* FeGa7(BAs4O16)(AsO4)5 (space group No. 1): r2SCAN+U volumetric mass density 4.13 g/cm³, energy relative to the most stable decomposition products 13 meV atom⁻¹
* AgHg2BS4 (space group No. 31): r2SCAN+rVV10 volumetric mass density 6.57 g/cm³, energy relative to the most stable decomposition products 22 meV atom⁻¹, cohesive energy 3.19 eV per atom
* Ir3Cu3Ga8 (space group No. 166), no spin: DFT-r2SCAN volumetric mass density 10.61 g/cm³, cohesive energy 4.22 eV per atom, density of states at the Fermi level 0.44 per eV per atom
* MoO2 (space group P21): DFT-r2SCAN volumetric mass density 6.59 g/cm³, energy relative to the most stable decomposition products 16 meV atom⁻¹, cohesive energy 5.86 eV per atom; vs experiment: MoO2 (P21/c): density = 6.47 g/cm³ (given as specific gravity), cohesive energy = 6.03 eV per atom (atomization enthalpy at 298 K, from measured heats, thermochemical cycle)
* Cs6Ta3Ni3Zn4As10 (space group No. 115): DFT-r2SCAN volumetric mass density 6.17 g/cm³, energy relative to the most stable decomposition products 31 meV atom⁻¹, cohesive energy 3.47 eV per atom, density of states at the Fermi level 0.17 per eV per atom
* BeAl2GeN4 (space group No. 121): DFT-r2SCAN volumetric mass density 4.03 g/cm³, energy relative to the most stable decomposition products 36 meV atom⁻¹, cohesive energy 5.41 eV per atom
* Hf12Ti5N18 (space group No. 164): DFT-r2SCAN volumetric mass density 10.99 g/cm³, energy relative to the most stable decomposition products 74 meV atom⁻¹, cohesive energy 7.16 eV per atom, density of states at the Fermi level 0.17 per eV per atom
* La4Ir11 (space group No. 164): DFT-r2SCAN volumetric mass density 15.79 g/cm³, energy relative to the most stable decomposition products 76 meV atom⁻¹, cohesive energy 6.82 eV per atom, density of states at the Fermi level 0.70 per eV per atom
* Cs2La6Ge5Se7 (space group P-62m): DFT-r2SCAN volumetric mass density 5.06 g/cm³, energy relative to the most stable decomposition products 194 meV atom⁻¹, cohesive energy 4.56 eV per atom, density of states at the Fermi level 0.29 per eV per atom
* Be2GeSiAs4 (space group P2221): r2SCAN+rVV10 volumetric mass density 4.53 g/cm³, energy relative to the most stable decomposition products 1 meV atom⁻¹, cohesive energy 3.88 eV per atom
* CuSbF6 (space group No. 225): DFT-r2SCAN volumetric mass density 3.79 g/cm³, energy relative to the most stable decomposition products 62 meV atom⁻¹, cohesive energy 3.64 eV per atom
* Sr3P2O (space group No. 127): r2SCAN+rVV10 volumetric mass density 4.20 g/cm³, energy relative to the most stable decomposition products 19 meV atom⁻¹, cohesive energy 4.46 eV per atom
* NiRu3Al4 (space group P4/mmm): DFT-r2SCAN volumetric mass density 7.54 g/cm³, energy relative to the most stable decomposition products 20 meV atom⁻¹, cohesive energy 5.48 eV per atom, density of states at the Fermi level 0.47 per eV per atom
* RbY12Ge10Te2 (space group Cmmm): DFT-r2SCAN volumetric mass density 5.72 g/cm³, cohesive energy 4.78 eV per atom, density of states at the Fermi level 0.481 per eV per atom
* SrBiCuS3 (space group No. 62): DFT-r2SCAN volumetric mass density 5.54 g/cm³, cohesive energy 3.86 eV per atom
* CaMgS2 (space group No. 166): r2SCAN+rVV10 volumetric mass density 2.67 g/cm³, energy relative to the most stable decomposition products 28 meV atom⁻¹, cohesive energy 4.61 eV per atom
* Y2NiSi3 (space group No. 191): DFT-r2SCAN volumetric mass density 4.81 g/cm³, energy relative to the most stable decomposition products -20 meV atom⁻¹, cohesive energy 5.38 eV per atom, density of states at the Fermi level 0.37 per eV per atom
* HfTiTe (space group No. 129): optB86b-vdW volumetric mass density 8.70 g/cm³, energy relative to the most stable decomposition products 46 meV atom⁻¹, density of states at the Fermi level 0.65 per eV per atom
* Bi2Mg4O9 (space group P-3c1): DFT-PBEsol volumetric mass density 6.32 g/cm³, energy relative to the most stable decomposition products 5 meV atom⁻¹
* HfSiSe (space group No. 164): r2SCAN+rVV10 volumetric mass density 7.63 g/cm³, energy relative to the most stable decomposition products 281 meV atom⁻¹, cohesive energy 5.58 eV per atom, density of states at the Fermi level 0.20 per eV per atom; vs experiment: HfSiSe (tetragonal, P4/nmm): density = 8.65 g/cm³ (X-ray density)
* Sc2Hf3N6 (space group No. 166): r2SCAN+rVV10 volumetric mass density 9.38 g/cm³, energy relative to the most stable decomposition products 209 meV atom⁻¹, cohesive energy 7.06 eV per atom, density of states at the Fermi level 0.19 per eV per atom
* CsHf12B16Sb8 (space group No. 164): r2SCAN+rVV10 volumetric mass density 8.81 g/cm³, energy relative to the most stable decomposition products 86 meV atom⁻¹, cohesive energy 6.33 eV per atom, density of states at the Fermi level 0.22 per eV per atom
* CaZrSb2 (space group Fd-3m): DFT-r2SCAN volumetric mass density 5.50 g/cm³, energy relative to the most stable decomposition products 6 meV atom⁻¹, cohesive energy 4.20 eV per atom, density of states at the Fermi level 0.14 per eV per atom
* CdZn3Sn4N8 (space group No. 5): r2SCAN+rVV10 volumetric mass density 6.71 g/cm³, energy relative to the most stable decomposition products 43 meV atom⁻¹, cohesive energy 3.72 eV per atom